Calculations on zinc-blende ZnS (F-43m) (biaxially strained by +2% in the (110) plane, cell otherwise fixed) with evGW0@r2SCAN yield a calculated VBM–CBM gap of 3.50 eV. In experiments on unstrained ZnS (zinc blende, F-43m), the band gap is 3.7 eV.
With hybrid DFT (HSE06), we obtain for monoclinic IrCu₂ (C2/m) a calculated VBM–CBM gap of 0.00 eV.
With DFT (LDA), we obtain for calcite CaCO3 (R-3c) a calculated VBM–CBM gap of 4.91 eV.
Calculations on tetragonal BaYSe₂F (P4/mmm) with GLLB-SC yield a calculated VBM–CBM gap of 3.34 eV.
Calculations on orthorhombic ordered Ga₀.₆Al₀.₄Sb (Imm2) with DD-RSH-CAM yield a calculated VBM–CBM gap of 1.22 eV. Experimentally, Ga0.6Al0.4Sb (alloy, F-43m) has a band gap of 1.16 eV (300 K, cast ingot, p-type 8.6e17 to 2.8e18 cm-3, optical).
With hybrid DFT (HSE06), we obtain for cubic zirconium trialuminide (at 6 GPa) a calculated VBM–CBM gap of 0.00 eV. In the lab, ZrAl3 (tetragonal, I4/mmm) at ambient pressure shows a band gap of 0 eV (a metal, no gap).
With r2SCAN+D4, we obtain for POFCl2 (P21/c) (at 2 GPa) a calculated VBM–CBM gap of 5.91 eV.
Calculations on hexagonal HfAg₂ (P6/mmm) with HISS yield a calculated VBM–CBM gap of 0.00 eV.
With LAK, we obtain for trigonal LaTaNi₂Ge₂ (P-3m1) a calculated VBM–CBM gap of 0.00 eV.
With DFT (LDA), we obtain for β-beryllium oxide a calculated VBM–CBM gap of 7.38 eV. As measured, BeO (P63mc) has a band gap of 10.6 eV.
Calculations on triclinic CF₅NS₂ (P-1) (at 4 GPa) with PBE0 yield a calculated VBM–CBM gap of 5.00 eV.
With DFT (r2SCAN), we obtain for tetragonal NaBGeO₄ (I-4) a calculated VBM–CBM gap of 5.23 eV.
With OFR2, we obtain for hexagonal MoRh (P-6m2) a calculated VBM–CBM gap of 0.00 eV. In the lab, MoRh (phase not stated) shows a band gap of 0 eV (a metal, no gap).
With hybrid DFT (HSE06), we obtain for tetragonal RbMgAgTe₂ (I-4m2) (-0.5% strain applied along the [001] axis) a calculated VBM–CBM gap of 2.34 eV.
With hybrid DFT (HSE06), we obtain for rhombohedral K₃Cu₃P₂ (R-3m) a calculated VBM–CBM gap of 2.09 eV.
Calculations on rhombohedral LaPt₂Sn (R-3m) with hybrid DFT (HSE06) yield a calculated VBM–CBM gap of 0.00 eV.
With hybrid DFT (HSE06), we obtain for VP2 (C2/m) (+1.6% uniaxial strain along [001], other dimensions held) a calculated VBM–CBM gap of 0.00 eV.
Calculations on tetragonal BaCuPF (P4/nmm) (fixed BaMnPF cell) with r2SCAN+rVV10 yield a calculated VBM–CBM gap of 0.00 eV.
Calculations on tetragonal BaPb₂SnTe₄ (P4/mmm) with evGW0@PBEsol yield a calculated VBM–CBM gap of 0.68 eV.
Calculations on half-Heusler ScPtSb (-1% equibiaxial strain in (110)) with TPSSh yield a calculated VBM–CBM gap of 0.89 eV.
Calculations on monoclinic In₃TeS₂ (C2/m) with rVV10 yield a calculated VBM–CBM gap of 0.23 eV.
With rVV10, we obtain for trigonal Ti₃Se₂Te₄ (P-3m1) a calculated VBM–CBM gap of 0.00 eV.
With LAK, we obtain for MnP-type PdSi (Pnma) (-3.6% uniaxial strain along [001], other dimensions held) a calculated VBM–CBM gap of 0.00 eV. As measured, unstrained PdSi (B31, Pnma) has a band gap of 0 eV (a metal, no gap).
With DD-RSH-CAM, we obtain for rhombohedral MnZrO₃ (R-3) a calculated VBM–CBM gap of 6.00 eV.
Calculations on rhombohedral Ir₃SnPb₂ (R32) with SCAN+rVV10 yield a calculated VBM–CBM gap of 0.00 eV.
Calculations on monoclinic ScFePt₂ (C2/m) with DFT (r2SCAN) yield a calculated VBM–CBM gap of 0.00 eV.
Calculations on tetragonal Ga₂SiSe (I-42d) with r2SCAN0 yield a calculated VBM–CBM gap of 2.57 eV.
Calculations on BeZnSn2As4 (I-42m) with WC (remark: doubtful: the gap is so narrow that the bands may be crossed or inverted) yield a calculated VBM–CBM gap of 0.08 eV.
With HISS, we obtain for Rh2LiSi2 (P4/mbm) a calculated VBM–CBM gap of 0.00 eV.
With hybrid DFT (HSE06), we obtain for tetragonal LuCuOTe (P4/nmm) a calculated VBM–CBM gap of 2.07 eV.
Calculations on monoclinic ordered In₀.₅Ga₀.₅S₀.₂₅Se₀.₇₅ (Pm) (-1% equibiaxial strain in (001)) with r2SCAN+D4 yield a calculated VBM–CBM gap of 1.33 eV.
Calculations on LaAg2SnGe (I4mm) with DFT (LDA) yield a calculated VBM–CBM gap of 0.00 eV.